First-principles data

Crystal	Symmetry	Method	Result
Ba2ZrOSe3	Immm	r2SCAN+rVV10	elastic constant (C44) 25.9 GPa; elastic constant (C55) 9.3 GPa; elastic constant (C66) 42.6 GPa
RbFeTc2O8	P-3m1	r2SCAN+U	volume 18 Å³ per atom
CaHfPd2	P4/mmm	r2SCAN	electrons per atom (filled shells, Hf 5d) 2.9; band centre from the Fermi level (filled shells, Hf 5d) -2.84 eV; electrons per atom (filled shells, Pd 4d) 9.3; band centre from the Fermi level (filled shells, Pd 4d) -3.59 eV
Tl5InO4	C2/m	r2SCAN+rVV10	formation energy -1.0 eV per atom
YPd5Al7	Imm2	r2SCAN	absorption of a small sphere in water (400 to 700 nm) 19 μm²/μm³; absorption of a small sphere in water (700 to 1350 nm) 4.7 μm²/μm³
CaPbBi2O6	R3	r2SCAN	nearest neighbours (Pb–O) 2.14 Å; nearest neighbours (Bi–O) 2.23 Å; nearest neighbours (Ca–O) 2.29 Å
GaAlSn	P2_1/m	r2SCAN	volume 21 Å³ per atom
Ti6AsN4	Cmcm	r2SCAN	colour CIELAB (L*) 82; colour CIELAB (a*) -1; colour CIELAB (b*) 4; colour CIELAB (C*) 4